Within WC, Y2ScAlO6 (P-6m2) (at 9 GPa) is found to have a computed bandgap of 3.12 eV. tetragonal tungsten(VI) oxide (P4/nmm) was studied in AM05, where its shear modulus (VRH average) equals 95.58 GPa, its E_Hill equals 241.5 GPa, its single-crystal elastic constant C11 equals 344.0 GPa, its single-crystal elastic constant C12 equals 199.6 GPa and its single-crystal elastic constant C13 equals 92.28 GPa. ordered W0.5Mo0.5Te2 (Pmmn) (+0.75% uniaxial strain along [001]) was studied in PBE (remark: doubtful), where its directional harmonic mean hole mass ⟨1/mh*⟩⁻¹ equals 1.404 mₑ. AlB4N3As2 (Cm) was studied in PBEsol, where its computed bandgap equals 0.00 eV. Within PBE+D3(BJ), MgCdZn4O6 (Cm) (-0.8% uniaxial strain along [010]) is found to have a me* of 0.15 mₑ. Within LDA, cubic cesium lead fluoride (Pm-3m) (-1% biaxial strain in the (001) plane) (remark: without LO-TO splitting) is found to have a highest optical phonon frequency at Γ of 276 1/cm. ordered Ba0.5Ca0.5TiO3 (Amm2) was studied in PBEsol, where its computed bandgap equals 2.24 eV. ordered MoS0.25Se0.25Te1.5 (Pm) (+1.5% uniaxial strain along [010]) was studied in rev-vdW-DF2, where its computed bandgap equals 0.58 eV. ordered Ga0.5Al0.5P (P-4m2) (+3% uniaxial strain along [100]) was studied in PBEsol (remark: without LO-TO splitting), where its highest optical phonon frequency at Γ equals 433 1/cm. SrCdPF (P4/nmm) was studied in r²SCAN0, where its computed smallest valence-to-conduction band gap at the same k-point equals 2.974 eV. ThGeSe (I4/mmm) (+2.4% uniaxial strain along [100], other dimensions held) was studied in r²SCAN, where its mean nearest-neighbour distance equals 3.014 Å, its shortest Th–neighbor distance in the first coordination shell equals 3.067 Å and its longest Th–X distance (X = first-shell neighbor) equals 3.166 Å. ordered In0.5Ga0.5N (P-4m2) was studied in PET-MAD-S 1.6 (machine-learned potential), where its volume equals 13.4 Å³/atom.